Computed values

Task: estimate the DFT (PBE) result for a neutral N-site vacancy (V_{N}) in beta-GaN (32-atom cell, Ga-rich growth conditions).
Answer: E_form 2.7 eV

Task: estimate the PET-MAD-S 1.6 (machine-learned potential) result for a neutral Ge vacancy (site 5 of 7) in Ge7C (P-3m1) (48-atom cell, Ge-rich).
Answer: E_form 2.0 eV

Q: What does DFT (r2SCAN) give for a neutral C vacancy in TaNbC2 (R-3m) (28-atom cell, from the pure elements)?
A: The E_form is 0.5 eV.

Q: What does PET-MAD-S 1.6 (machine-learned potential) give for a neutral Sb-site vacancy (V_{Sb}) in rhombohedral Mg4AlSb (R-3m) (vs. pure elements, 24 atoms/cell)?
A: The E_form is 3.0 eV.

Task: estimate the PET-OMat-S (machine-learned potential) result for a neutral Ge-site vacancy (V_{Ge}) in rhombohedral Co4GeSi3 (R3) (vs. pure elements, 32 atoms/cell).
Answer: E_form 1.3 eV

Q: What does DFT (r2SCAN) give for a neutral vanadium-on-Si antisite defect in A15 V3Si (32-atom cell, Si-rich growth conditions) (remark: doubtful: it includes the strain energy of another functional's geometry)?
A: The E_form is 2.4 eV.

Task: estimate the MACE-MPA-0 (machine-learned potential) result for a neutral Al vacancy (site 1 of 3) in TiAl2 (Cmmm) (36-atom cell, Al-rich).
Answer: E_form 1.6 eV

Task: estimate the SevenNet-0 (machine-learned potential) result for a neutral Sn-site vacancy (V_{Sn}) (site 2 of 2) in trigonal SnGe2 (P3m1) (24-atom cell, Ge-rich growth conditions).
Answer: E_form 0.9 eV

Q: What does DFT (PBEsol) give for a neutral Sb-site vacancy (V_{Sb}) in monoclinic CdSbS2Br (C2/m) (vs. pure elements, 30 atoms/cell)?
A: The E_form is 3.4 eV.

Task: estimate the vdW-DF-C09 result for a neutral Ge-site vacancy (V_{Ge}) in cubic PbGe (F-43m) (32-atom cell, Pb-rich growth conditions) (remark: doubtful: it includes the strain energy of another functional's geometry).
Answer: E_form 1.3 eV

Q: What does BLYP give for a neutral N vacancy (next to 3 Al and 1 Ga) in GaAlN2 (R3m) (28-atom cell, from the pure elements) (remark: doubtful: it includes the strain energy of another functional's geometry)?
A: The E_form is 5.4 eV.

Q: What does DFT (PBEsol) give for neutral interstitial I (I_{i}) in rock-salt NaI (32-atom cell, Na-rich growth conditions)?
A: The E_form is 4.6 eV.